formula & symmetry & system & theory & remark & result \\
\hline
LaRu$_2$Si$_2$N & I4/mmm & (100)-oriented surface, 10.2 Å film & DFT (r2SCAN) & - & avg. NN distance r$_{NN}$ 2.097 Å; slab thickness between the outermost nuclei 8.240 Å; min. internuclear distance 1.731 Å \\
Pt2Au & - & (0001) film, about 14 Å thick ({111} on the underlying cubic axes), with Pd for the outermost Pt & DFT (PBEsol) & - & avg. NN distance r$_{NN}$ 2.785 Å; thickness between the outermost atoms 11.58 Å; nearest-neighbour distance from a substitution site to the rest of the slab 2.803 Å \\
Pu$_2$Rh$_2$In & P4/mbm & (100)-oriented surface, 11.1 Å film & DFT (PBEsol) & - & avg. NN distance r$_{NN}$ 2.740 Å; slab thickness between the outermost nuclei 9.740 Å; min. internuclear distance 2.718 Å \\
Ag$_2$Sn & - & (100)-cut slab, about 7 Å thick, with Bi for the outermost Sn & DFT (PBEsol) & - & avg. NN distance r$_{NN}$ 2.823 Å; thickness between the outermost atoms 5.934 Å; nearest-neighbour distance from a substitution site to the rest of the slab 2.905 Å \\
RhCo$_5$Ni$_2$ & Pmmn & (100)-oriented surface, 6.0 Å film & DFT (PBEsol) & - & avg. NN distance r$_{NN}$ 2.428 Å; slab thickness between the outermost nuclei 4.048 Å; min. internuclear distance 2.388 Å \\
Ge$_2$Si$_7$C & R3m & (11$\bar{2}$0)-oriented surface, 7.5 Å film & DFT (r2SCAN) & - & avg. NN distance r$_{NN}$ 2.188 Å; slab thickness between the outermost nuclei 6.992 Å; min. internuclear distance 1.794 Å \\
ordered Hf$_{0.4}$Zr$_{0.6}$C & C2/m & (100)-oriented surface, 14.2 Å film & DFT (r2SCAN) & - & avg. NN distance r$_{NN}$ 2.238 Å; slab thickness between the outermost nuclei 13.01 Å; min. internuclear distance 2.137 Å \\
LaSnSe & P4/nmm & (100) surface, 12.5 Å film & DFT (r2SCAN) & - & avg. NN distance r$_{NN}$ 2.926 Å; slab thickness between the outermost nuclei 10.85 Å; min. internuclear distance 2.823 Å \\
ordered Sr$_{0.5}$Ca$_{0.5}$AuZn & P$\bar{3}$m1 & (11$\bar{2}$0)-oriented surface, 11.3 Å film & DFT (r2SCAN) & - & avg. NN distance r$_{NN}$ 2.771 Å; slab thickness between the outermost nuclei 9.052 Å; min. internuclear distance 2.542 Å \\
SnPtO$_4$ & I4$_1$md & (110)-oriented surface, 9.3 Å film & hybrid DFT (HSE06) & - & avg. NN distance r$_{NN}$ 1.976 Å; slab thickness between the outermost nuclei 8.984 Å; min. internuclear distance 1.943 Å \\
In5NAs3Sb & R3m & (11-20) surface, 6.3 Å film & DFT (r2SCAN) & - & avg. NN distance r$_{NN}$ 2.502 Å; slab thickness between the outermost nuclei 5.303 Å; min. internuclear distance 2.084 Å \\
V$_6$Ga$_2$C & I4/mmm & (101)-oriented surface, 4.4 Å film & DFT (r2SCAN) & - & avg. NN distance r$_{NN}$ 2.159 Å; slab thickness between the outermost nuclei 3.039 Å; min. internuclear distance 1.909 Å \\
Hf$_2$N & Pnnm & (010)-oriented surface, 8.2 Å film & DFT (r2SCAN) & - & avg. NN distance r$_{NN}$ 2.180 Å; slab thickness between the outermost nuclei 6.992 Å; min. internuclear distance 2.078 Å \\
RuIrPd & P3m1 & (11-20) surface, 4.1 Å film & DFT (r2SCAN) & - & avg. NN distance r$_{NN}$ 2.550 Å; slab thickness between the outermost nuclei 2.731 Å; min. internuclear distance 2.409 Å \\
LiLaAg2P2 & - & (10-10) film, about 15 Å thick (on the ordered crystal's own axes), with Au for the outermost Ag & DFT (PBEsol) & - & avg. NN distance r$_{NN}$ 2.547 Å; thickness between the outermost atoms 15.10 Å; nearest-neighbour distance from a substitution site to the rest of the slab 2.322 Å \\
Co$_6$Pd & I4/mmm & (100)-oriented surface, 5.1 Å film & DFT (r2SCAN) & doubtful: the cells may differ in a second way, such as a distortion that only some of them made, so their differences needn't come from the stated change & avg. NN distance r$_{NN}$ 2.348 Å; slab thickness between the outermost nuclei 5.050 Å; min. internuclear distance 2.279 Å \\
TeSe$_2$ & C2/m & 2D sheet, 2 layers & r2SCAN+D3(BJ) & - & avg. NN distance r$_{NN}$ 2.524 Å; thickness between the outermost atoms 6.031 Å; mean layer spacing 4.222 Å \\
KTaN$_2$ & I$\bar{4}$2d & (110)-oriented surface, 8.2 Å film & hybrid DFT (HSE06) & - & avg. NN distance r$_{NN}$ 2.113 Å; slab thickness between the outermost nuclei 6.806 Å; min. internuclear distance 1.785 Å \\
Rb$_2$CuCl$_2$Br$_2$ & Cmce & (110)-oriented surface, 9.8 Å film & DFT (PBEsol) & - & avg. NN distance r$_{NN}$ 2.599 Å; slab thickness between the outermost nuclei 9.212 Å; min. internuclear distance 2.237 Å \\
La$_2$YSb$_2$ & P4/mbm & (100)-oriented surface, 12.5 Å film & DFT (PBEsol) & - & avg. NN distance r$_{NN}$ 3.142 Å; slab thickness between the outermost nuclei 10.77 Å; min. internuclear distance 3.043 Å \\
TaIr2 & Cmmm & (010) surface, 6.0 Å film & DFT (r2SCAN) & - & avg. NN distance r$_{NN}$ 2.717 Å; slab thickness between the outermost nuclei 3.847 Å; min. internuclear distance 2.706 Å \\
PtNiS$_4$ & P2/m & 2D sheet, 1 layer & r2SCAN+D3(BJ) & - & avg. NN distance r$_{NN}$ 2.284 Å; thickness between the outermost atoms 2.483 Å; lattice parameter a 3.419 Å; cell parameter along the b axis 5.922 Å \\
GaAlN2 & Pca21 & (100) surface, 10.9 Å film & DFT (r2SCAN) & - & avg. NN distance r$_{NN}$ 1.850 Å; slab thickness between the outermost nuclei 9.022 Å; min. internuclear distance 1.761 Å \\
rhombohedral Ni3Se2 & R32 & (0001) surface, 4.7 Å film & DFT (r2SCAN) & - & avg. NN distance r$_{NN}$ 2.331 Å; slab thickness between the outermost nuclei 3.754 Å; min. internuclear distance 2.326 Å \\